DFT results

Calculations on Sr12Ge3SiO8 in I23 with r2SCAN yield a bulk modulus of 57 GPa.

Calculations on Fe<sub>16</sub>SnSi<sub>15</sub>O<sub>48</sub> in No. 1 with r2SCAN+U yield an energy of formation of -2.42 eV/atom.

Calculations on CsBa<sub>2</sub>ReO<sub>6</sub> in No. 14 with HSE06 yield a calculated least direct gap of 3.39 eV.

Calculations on Na2Lu4Si8PN17 in Cm with DD-r2SCANH with spin-orbit coupling yield an excess of the least direct gap over the band gap by DD-r2SCANH of 0.66 eV.

Calculations on SrSnNb4O12 in P-1 with HSE06 yield a calculated least direct gap of 2.95 eV and a calculated band gap with spin-orbit coupling of 2.90 eV.

With r2SCAN0, we obtain for Mg<sub>15</sub>PtO<sub>16</sub> in No. 131 a density of 4.43 g/cm³ and an energy above competing phases of 759 meV/atom.

With HSE06 with spin-orbit coupling, we obtain for Na3Li3Sb2 in P-3m1 a calculated band gap of 1.20 eV.

Calculations on Cu<sub>8</sub>ZnSi in No. 139 with r2SCAN yield an energy of formation of 0.02 eV/atom.